First-principles data

1. Sc2Ca7O10 (space group Cmcm): HSE06 theoretical E_gap 4.99 eV
2. Bi3Rh2Sr3 (space group Cmcm): r2SCAN+rVV10 theoretical E_gap 0.00 eV